Calculated properties

spinel MgRh2O4 by MACE-MPA-0 (machine-learned potential) => ΔH_f -1.4 eV atom⁻¹
monoclinic BiSbO4 (C2/c) by HSE06@PBE => calculated maximum gap around the Fermi energy 3.840 eV, calculated highest occupied to lowest unoccupied eigenvalue gap 3.840 eV
SOD-MgO by HSE06@PBE => calculated direct gap E_g,dir 4.447 eV; vs measured: MgO (rock-salt, Fm-3m): band gap = 8.0 eV (approximate value)
SiO2 (#198), neutral Si vacancy defect (site 1 of 2), 24-atom supercell by r2SCAN+rVV10 => calculated maximum gap around the Fermi energy 4.050 eV, calculated highest occupied to lowest unoccupied eigenvalue gap 0.000 eV; vs measured: undoped SiO2 (quartz, P3121): band gap = 9.0 eV (approximate)
Ge2SiN4 (#6), In replacing Ge (site 3 of 4), substitution level 1/12 by DFT-PBE => substitution energy 2.7 eV
Al3PAsSb (#44), (010) surface plane, 6.2 Å thick by DFT-HSE06 => VBM depth below vacuum 5.4 eV
PtPdSe4 (#14), (010) surface plane, 8.9 Å thick by HSE06@PBE => calculated direct gap E_g,dir 0.965 eV
rock-salt NbC (#225), neutral C vacancy defect, 54-atom supercell by DFT-PBE => DOS near E_F (about ±0.4 eV) 0.398 states/eV per atom
FeCo5 (P-6m2) by rVV10 => DOS near E_F (about ±0.4 eV) 1.211 states/eV per atom, electron spin polarization in an energy window around E_F -43.35 %, largest single-site spin moment (m_max) 2.363 μB
B1 AgCl, (001) surface plane, 16.3 Å thick by DFT-PBEsol => surface formation energy 0.2 J/m2
LaCu2In (#225), neutral In on the La site, pure-element reservoirs, 32-atom supercell by PET-OMat-S (machine-learned potential) => defect formation energy 1.1 eV
LaPd2As2 (I4/mmm), (100) surface, 6.5 Å film by WC => electron work function 3.8 eV